DFT results

| formula | symmetry | system | functional | remark | result |
|---|---|---|---|---|---|
| ordered Li2Se0.5S0.5 | P4/mmm | - | PBEsol | - | mean electronic relative permittivity 4.202; long-wavelength refractive index (mean over directions) 2.050; birefringence (extraordinary less ordinary index) 0.001 |
| GeC3O8 | C2 | - | LDA | - | computed widest gap near the Fermi level 4.146 eV; computed gap between filled and empty levels 4.146 eV |
| Cd3HgS2Se2 | Pmm2 | P_S defect (next to 2 Cd and 2 Hg), 1 in 8 | RPBE | - | computed widest gap near the Fermi level 0.487 eV; computed gap between filled and empty levels 0.000 eV |
| FeIn2S4 | I41/amd | P substituting for S, 1 in 16 | LDA | doubtful: it includes the strain energy of another functional's geometry | substitution energy 1.83 eV |
| Mg2CdO3 (010) surface | Immm | 9.0 Å film | PBE | - | electron affinity 3.27 eV |
| Mg6ZnS7 | R-3m | neutral S_Mg defect (site 3 of 3), 42-atom cell | LDA | - | net spin moment of the cell 1.998 μB; largest spin moment on one atom 1.040 μB |
| NiSiAs | F-43m | (110) surface, 3.9 Å film | LDA | - | surface energy 0.99 J/m² |
| ε-indium sulfide | - | - | PET-OMat-S (machine-learned potential) | - | shear modulus (Hill average) 21.90 GPa; Young's modulus (Hill average) 59.50 GPa; elastic constant C11 111.6 GPa; elastic constant C12 63.30 GPa; elastic constant C13 45.64 GPa; elastic constant C33 101.2 GPa |